First-principles data

Formula	Symmetry	Case	Functional	Remark	Result
Ge1 Si1 W1	I4mm, No. 107	(100) facet, 4.9 Å thick film	optB88-vdW	-	electronic DOS in a window of about ±0.2 eV centered on the Fermi energy 0.478 states/eV per atom
Au2CdHfSn2	R3m	(11-20) surface, 4.6 Å film	PBE	doubtful	electronic DOS in a window of about ±0.2 eV centered on the Fermi energy 0.440 states/eV per atom
Ru1 Ti1	Pm$\bar{3}$m, No. 221	(110) facet, 6.4 Å thick film	LDA	-	electronic DOS in a window of about ±0.2 eV centered on the Fermi energy 0.730 states/eV per atom
O4 Os1 Pt1	Cmmm, No. 65	(010) facet, 12.9 Å thick film	PBE	-	electronic DOS in a window of about ±0.2 eV centered on the Fermi energy 0.774 states/eV per atom
Al1 Ga1	R$\bar{3}$m, No. 166	-	RPBE	-	electronic DOS in a window of about ±0.2 eV centered on the Fermi energy 0.391 states/eV per atom; average Fermi velocity 14.28 10⁵ m/s
Cu	-	film with its surfaces parallel to the (111) planes, around 10 angstroms thick, outermost copper swapped out for gold	PW91	-	electronic DOS in a window of about ±0.2 eV centered on the Fermi energy 0.288 states/eV per atom
Mo1 Ta1	Cmmm, No. 65	(100) facet, 8.0 Å thick film	PBEsol	-	electronic DOS in a window of about ±0.2 eV centered on the Fermi energy 1.115 states/eV per atom
Cl1 F1 Ti1	P6$_{3}$/mmc, No. 194	(11$\bar{2}$0) facet, 4.0 Å thick film	r2SCAN	-	electronic DOS in a window of about ±0.2 eV centered on the Fermi energy 0.394 states/eV per atom; spin polarisation near the Fermi level 99.98 %; largest atomic spin magnetic moment 1.577 Bohr magnetons